{"formula": "amorphous InGaZnO4 of low density (5.24 g/cm³)", "case": "Ga atom (neighbours O at 1.84, 1.84 and 1.88 Å; nearest metal Zn at 3.04 Å; 1.84 Å from the defect) with the most spin in its sphere at an O vacancy holding one H (charge 0; as H on metal; the missing O was bonded to 1 Ga and 2 Zn; nearest metals Ga at 1.8 Å, Zn at 1.9 Å, Zn at 2.1 Å, Zn at 2.8 Å and Zn at 3.8 Å)", "xc": "HSE06 on r2SCAN geometries", "remark": "a learned potential made the glass; it may ionize in a larger cell; this form is never the stable one in HSE06", "atomic s spin population ρ_s in the PAW sphere [electrons]": 0.073, "l = 1 projected spin population in the atom's PAW augmentation sphere [electrons]": 0.073, "atomic d spin population ρ_d within the PAW radius [electrons]": 0.009}